Computed values

adsorbed Pd monomer on clean ZrO2(-111) (monoclinic phase) by transition-state theory on PBEsol with r2SCAN+rVV10's prefactor (remark: the same calculation in r2SCAN+rVV10 missed its lab check on barriers) → rate per path of hopping in the second easiest direction (25 °C) 16 s⁻¹, rate per path of hopping in the second easiest direction (100 °C) 3100 s⁻¹, rate per path of hopping in the second easiest direction (250 °C) 1.3e+06 s⁻¹, rate per path of hopping in the second easiest direction (400 °C) 3.6e+07 s⁻¹
cleavage of the SiH2-Si backbond by NH2O⁻ in water on an edge of the H-capped Si10 cage model of Si(100), with 3 extra explicit water molecules and 1 M etchant, via an associative route by LC-ωPBE-D3(BJ)/SMD//B3LYP-D4 (remark: this method missed its lab check) → Gibbs energy barrier at 25 °C (largest rise from the reactants or any minimum reached first) 70.2 kJ/mol, log10 of the Eyring rate per bond in s⁻¹ (25 °C, 1 mol/L of etchant) 0.5
amorphous multicomponent oxide with In, Ga and Zn cations in a mole ratio of 3:2:1, Ga atom (bonded to 4 O; 3.89 Å from the defect) at interstitial H (charge -1; as H on metal; nearest metals In at 1.8 Å, In at 2.2 Å, Ga at 3.0 Å, Zn at 3.6 Å and In at 3.7 Å) by DFT (r2SCAN) (remark: not checked against measurements; a learned potential made the glass; usually not the lowest form at this charge; includes a lasting rearrangement of the glass; without the cell's charged background, about 0.2 eV higher per unit of positive charge; with the core hole its sign may differ) → initial-state Ga 1s binding-energy shift (relative to its element's mean in the defect-free film) 0.20 eV, initial-state Ga 1s binding-energy shift (relative to the same atom without the defect) 0.03 eV
YF3(010) with one added YF3 unit, reaction Y(CH3)* + F* + CH4(g) → Y(CH3)2* + HF(g) at the added Y atom (originally bonded to 6 F), 1.66 nm² cell by RPBE//r2SCAN+rVV10 (remark: not checked against measurements) → reaction energy of the ligand's uptake 3.18 eV
Pca2₁ HfO2 with 6.25% Sc on cation sites, compensated by vacancies on 1.56% of O sites, (001) film, -1% biaxial strain, Hf30Sc2O63 SQS cell, homogeneous polarization switching via Pbcm with O crossing the cation planes by HSE06 on r2SCAN+rVV10 geometries → computed band gap (at the transition state) 4.74 eV
the reaction H2O2* → OOH* + H* on Mo(110) precovered with 2.3 acac per nm², 1.75 nm² cell, acac: acetylacetonate by RPBE//rev-vdW-DF2 (remark: the layer has a lower arrangement that the search missed; only an estimate, as no saddle converged; a reactant or product has no intact minimum) → energy of the transition state relative to the gas-phase reactant 0.43 eV
MgO (space group Fm-3m), N on O's site next to Ti on Mg's site, charge 0, C4v symmetry, local vibrational mode: the only one, mainly a stretch of Ti-N by DFT (r2SCAN) (remark: its lab check passed, but had no case like this) → isotope shift of the harmonic wavenumber (¹⁵N in place of ¹⁴N at the defect's N) -18.9 cm-1, isotope shift of the harmonic wavenumber (⁴⁶Ti in place of ⁴⁸Ti at a Ti 1.89 Å from the defect's N) 1.5 cm-1
Ru substituting for Si at the (131) twin boundary in C54 TiSi2, 1.37 solute atoms per nm², with a the shortest axis and c the longest by DFT (r2SCAN) (remark: not checked against measurements) → segregation energy from the same sort of site in bulk TiSi2 (negative if bound) (most stable site) -1.44 eV
amorphous In-Ga-O with In:Ga = 2:1, Ga atom (neighbours O at 1.87, 1.91, 1.96 and 2.24 Å; H at 1.64 Å; nearest metal Ga at 2.81 Å; 1.64 Å from the defect) at an O vacancy holding one H (charge +1; as H on metal; the missing O was bonded to 2 In and 2 Ga; nearest metals Ga at 1.8 Å, In at 2.2 Å, Ga at 2.3 Å, In at 2.4 Å and Ga at 3.4 Å) by LAK on r2SCAN geometries (remark: such values missed their lab check; a learned potential made the glass; the structure isn't a minimum in HSE06; the sign means little, as η is near 1) → quadrupole coupling C_Q of ⁷¹Ga 18.9 MHz, field-gradient asymmetry η 0.94
aqueous cleavage of the Ge-Ge bond of Ge(OH)-Ge at a corner of a ten-atom cage cut from germanium and capped with H, as on a (111) face (a cluster model of germanium) by water, direct mechanism in pure water, no adduct, 3 extra explicit H2O, alternative to the lowest-energy path found by r2SCAN-D4/SMD//B3LYP-D4 (remark: this method missed its lab check; rough, as a constrained structure stands in for a saddle; ωB97M-V's barriers for Ge and SiGe are far above those from measured etch rates) → Gibbs energy barrier at 25 °C (largest rise from the reactants or any minimum reached first) 135.2 kJ/mol
GeO2 with an amorphous structure, reaction Ge-O + NH3 → Ge-NH2 + H-O of one molecule with one Ge-O bond, at one 1.76 Å bond picked as typical, with the attacked Ge bonded to O at 1.76, O at 1.76, O at 1.76 and O at 1.77 Å, and the leaving O to 2 Ge at an angle of 126° to the bond, at the transition state by r2SCAN+rVV10 (remark: a learned potential made the glass; the highest of 2 saddles; a higher saddle may lie on the way) → imaginary wavenumber with the rest of the glass held still 247 cm-1, distance from the attacked Ge to the leaving O 3.18 Å, distance from the attacked Ge to the molecule's N 1.88 Å, distance from the molecule's N to the transferred H 1.25 Å, distance from the leaving O to the transferred H 1.23 Å
Pca2₁ Hf0.5Zr0.5O2 with 18.8% Ho on cation sites, compensated by vacancies on 4.69% of O sites, unstressed, one Hf13Zr13Ho6O61 special quasi-random structure, single-domain, long axis labelled 1, positive 3 along the polarization relative to the fluorite parent phase by DFT (r2SCAN) (remark: not checked against measurements; the polar phase is strongly distorted; a more distorted form of the stress-free polar phase is lower; functionals disagree widely) → piezoelectric constant e33 -0.26 C/m²
m-hafnia, Y(Hf)-Zr(Hf) associate, charge +1, spin 1, about C1 symmetry, nucleus: O with 3 Hf at 2.08 to 2.36 Å and 1 O at 2.27 Å, 2.67 Å from the atom with the most spin by hybrid DFT (HSE06) → principal ¹⁷O hyperfine value (smallest in size) -6.93 MHz, principal ¹⁷O hyperfine value (middle in size) 8.67 MHz, principal ¹⁷O hyperfine value (largest in size) -101 MHz, core-polarization part of the isotropic ¹⁷O hyperfine coupling 35.5 MHz
V_O–H complex near the a-Al2O3/1L-WSe2 interface, 1.7 Å from interface 1 on the amorphous Al2O3 side by HISS (remark: one site in one model; not checked against measurements) → passivation reaction energy (negative if exothermic) exchanging atoms with H2 molecules (Fermi level at mid-gap of monolayer WSe2) -0.50 eV
bond-breaking step that turns adsorbed CH2 into adsorbed CH plus hydrogen adatom on Co/Si-terminated CoSi2(110) by optB88-vdW//rev-vdW-DF2 (remark: not checked against measurements) → reaction energy (each species adsorbed separately) 0.49 eV
amorphous Ga2O3, O atom (bonded to 3 Ga; 2.48 Å from the defect) at interstitial H (charge +1; as a hydroxyl; nearest metals Ga at 2.3 Å, Ga at 2.6 Å, Ga at 2.7 Å, Ga at 2.7 Å and Ga at 2.9 Å) by DFT (r2SCAN) (remark: not checked against measurements; a learned potential made the glass; without the cell's charged background, about 0.2 eV higher per unit of positive charge; with the core hole its sign may differ) → initial-state O 1s binding-energy shift (relative to its element's mean in the defect-free film) -0.57 eV, initial-state O 1s binding-energy shift (relative to the same atom without the defect) 0.14 eV